Neutral oxygen at an interstitial site (Oᵢ) in HfPtCuIn (#216) (32-atom simulation cell, with respect to the elemental phases) was studied in DFT (PBEsol), where its formation enthalpy equals -1.44 eV.
Within DFT (r2SCAN), a neutral zirconium-on-zinc antisite (Zr_Zn) in Zr₅ZnSb₃ (#193) (36-atom simulation cell, with respect to the elemental phases) is found to have a formation enthalpy of 2.90 eV.
the RuIr(001) surface (#51) (d_slab = 18.8 Å) was studied in hybrid DFT (HSE06) (remark: doubtful), where its density of electronic states g(E) within roughly 0.2 eV on either side of the Fermi level equals 0.807 states/eV per atom.
Within hybrid DFT (HSE06), the Ca₅ZnIn₄(110) surface (#123) (d_slab = 8.0 Å) is found to have a computed band-gap energy of 0.00 eV.
Experimentally, undoped PtS2 (P-3m1) has a band gap of 0.95 eV (layer-type structure). A tellurium atom occupying a platinum lattice site (Te_Pt) in 1T-platinum disulfide (on 1 of 9 sublattice sites) was studied in r2SCAN+rVV10, where its computed largest spacing between adjacent energy levels near the Fermi level equals 0.390 eV and its computed E_gap (HOMO-LUMO) equals 0.000 eV.
Mo2C (Pnnm) was studied in DFT (r2SCAN), where its volume equals 12.4 Å³ per atom.
Within HSEsol, a neutral O interstitial in Cr (Im-3m) (32-atom cell) is found to have a density of electronic states g(E) within roughly 0.4 eV on either side of the Fermi level of 0.453 states/eV per atom.
A phosphorus atom occupying a selenium lattice site (P_Se) (site 1 of 2) in a sheet of Ge₄SSe₂Te (on 1 of 8 sublattice sites) was studied in hybrid DFT (HSE06), where its total magnetic moment per cell equals 1 Bohr magnetons and its largest atomic spin magnetic moment equals 0.042 Bohr magnetons.
A neutral Zn vacancy (site 2 of 2) in Cd2ZnS3 (Cm) (36-atom cell, from the pure elements) was studied in PBEsol+D3(BJ) (remark: doubtful: it includes the strain energy of another functional's geometry), where its formation enthalpy equals 4.21 eV.
the Sc₃Ir₂In₃(101̄0) surface (#189) (d_slab = 12.8 Å) was studied in hybrid DFT (HSE06), where its workfunction equals 3.54 eV.
the Hf₄VN₄(110) surface (#87) (d_slab = 4.9 Å) was studied in PBEsol+DMFT, where its largest local d moment surviving at long times in the paramagnet equals 0.579 Bohr magnetons, its largest unscreened (instantaneous) d-shell local moment equals 1.877 Bohr magnetons and its quasiparticle mass enhancement equals 1.207.
Within GAM, the (001) surface of TiMnSb (P4/nmm) (6.0 Å film) is found to have a workfunction of 3.41 eV.
Cd substituting for Ta in Ba4Ta2O9 (P63/m) (1 in 4) was studied in SevenNet-0 (machine-learned potential), where its ΔE_sub equals 11.54 eV.
In₅P₄Sb (#8) was studied in SevenNet-0 (machine-learned potential), where its wavenumber of the lowest-lying optical phonon at the Brillouin zone centre (negative if imaginary) equals 47.74 1/cm.
LaSnBi₂ (#12) was studied in PBEsol+SOC, where its density of electronic states g(E) within roughly 0.4 eV on either side of the Fermi level equals 0.652 states/eV per atom.
the HfFeNiSi₂(100) surface (#119) (d_slab = 3.7 Å) was studied in HISS (remark: doubtful), where its computed smallest direct gap equals 0.560 eV.
Within DFT (r2SCAN), Ru₄Bi₇Pb (#8) is found to have a computed band-gap energy of 0.00 eV.
Within DFT (LDA), MgYHgIn (#44) is found to have a density of electronic states g(E) within roughly 0.4 eV on either side of the Fermi level of 0.330 states/eV per atom.
Within HSE06+D3(BJ), an antimony atom occupying a selenium lattice site (Sb_Se) (site 4 of 6) in ZrSn₄S₄Se₆ (#156) (on 1 of 18 sublattice sites) is found to have a computed E_gap (HOMO-LUMO) of 0.000 eV.
Within DFT (r2SCAN), a mercury atom occupying a silver lattice site (Hg_Ag) (8-fold site) in Ag₂ZnAlF₇ weberite (on 1 of 8 sublattice sites) is found to have a ΔE_sub of 0.86 eV.
Within DFT (r2SCAN), the V₅Mo₄Rh(110) surface (#123) (d_slab = 4.3 Å) is found to have an average nearest-neighbor distance ⟨dNN⟩ of 2.455 angstrom, a geometric slab thickness excluding atomic radii of 2.014 angstrom and a minimum distance between any two atoms of 2.449 angstrom.
Within DFT (r2SCAN), K₂PdNiH₆ (#164) is found to have an E_form of -0.25 eV atom⁻¹.
Within hybrid DFT (HSE06), the (010) surface of LaCuO3 (Ama2) (12.7 Å film) is found to have a computed smallest direct gap of 2.432 eV.
As measured, CsYHgSe3 (Cmcm) has a band gap of 2.54 eV (orthorhombic, single crystal, (001) face, measured on (001) crystal face). Within DFT (r2SCAN), CsYHgSe3 (Cmcm) is found to have a computed band-gap energy of 1.84 eV.
Within DFT (PBEsol), a bismuth atom occupying an antimony lattice site (Bi_Sb) (site 1 of 2) in Sc₈SnSb₅ (#82) (on 1 of 10 sublattice sites) is found to have a density of electronic states g(E) within roughly 0.4 eV on either side of the Fermi level of 0.919 states/eV per atom.
the HfTaSi(001) surface (#139) (d_slab = 7.2 Å) was studied in vdW-DF-cx, where its density of electronic states g(E) within roughly 0.2 eV on either side of the Fermi level equals 0.598 states/eV per atom.
the Zr₂CSi(100) surface (#31) (d_slab = 8.0 Å) was studied in DFT (PBEsol), where its density of electronic states g(E) within roughly 0.2 eV on either side of the Fermi level equals 0.396 states/eV per atom.
Within DFT (r2SCAN), a neutral zirconium-on-gallium antisite (Zr_Ga) in Zr₄CuGa (#97) (cell size N_atoms = 24) is found to have a density of electronic states g(E) within roughly 0.4 eV on either side of the Fermi level of 0.938 states/eV per atom.
A neutral selenium-on-tin antisite (Se_Sn) (site 2 of 2) in Pb₃Sn₃Se₂Te₄ (#2) (cell size N_atoms = 36) was studied in hybrid DFT (HSE06), where its computed largest spacing between adjacent energy levels near the Fermi level equals 0.492 eV and its computed E_gap (HOMO-LUMO) equals 0.492 eV.
Within MACE-MPA-0 (machine-learned potential), a platinum atom occupying a palladium lattice site (Pt_Pd) (site 1 of 7) in Mo₃Pd₁₃ (#38) (on 1 of 26 sublattice sites) is found to have a ΔE_sub of -0.22 eV.
the Y₅TiN₆(010) surface (#12) (d_slab = 15.1 Å) was studied in hybrid DFT (HSE06), where its workfunction equals 2.77 eV.
A two-dimensional (2D) nanosheet of ditungsten trinitride was studied in hybrid DFT (HSE06), where its density of electronic states g(E) within roughly 0.4 eV on either side of the Fermi level equals 0.265 states/eV per atom.